Computed values

| crystal | space group | system | theory | remark | result |
|---|---|---|---|---|---|
| LaBS3 | Pna21, orthorhombic | - | r2SCAN | signs depend on the cell's orientation | optical-phonon contribution to the Pockels tensor element r42 -2.58 pm/V; optical-phonon contribution to the Pockels tensor element r23 -1.53 pm/V; optical-phonon contribution to the Pockels tensor element r33 0.85 pm/V; optical-phonon contribution to the Pockels tensor element r13 -0.50 pm/V; optical-phonon contribution to the Pockels tensor element r51 -0.46 pm/V |
| Ag2ZnSiTe4 | I-4, tetragonal | - | r2SCAN+rVV10 and r2SCAN | signs depend on the cell's orientation | e14 coefficient 0.15 C/m2; e15 coefficient 0.00 C/m2; e31 coefficient -0.03 C/m2; e36 coefficient -0.03 C/m2 |
| SrCaF4 | R-3m, rhombohedral | - | r2SCAN | - | r.m.s. amplitude of thermal vibration of Sr along the c-axis at T = 298 K 0.083 Å; Sr RMS displacement ⊥ c at 298 K 0.079 Å; r.m.s. amplitude of thermal vibration of Ca along the c-axis at T = 298 K 0.080 Å; Ca RMS displacement ⊥ c at 298 K 0.089 Å; r.m.s. amplitude of thermal vibration of F along the c-axis at T = 298 K 0.098 Å; F RMS displacement ⊥ c at 298 K 0.101 Å |
| Mg2Si2As3P | C2, monoclinic | electron transport | HSE06 + spin-orbit coupling | - | Seebeck coefficient S at T = 300 K and doping concentration 1e+18 cm⁻³ -355 μV/K; Seebeck coefficient S at T = 300 K and doping concentration 1e+19 cm⁻³ -170 μV/K; Seebeck coefficient S at T = 300 K and doping concentration 1e+20 cm⁻³ -56 μV/K |